Simulation summary

crystal; symmetry; functional; result
UNiP2; I4/mmm; r²SCAN; density of states at the Fermi level with spin-orbit coupling 0.65 per eV per atom
tetragonal YCuMg₁₄O₁₆; #123; r²SCAN; conduction-band effective mass 0.37 m0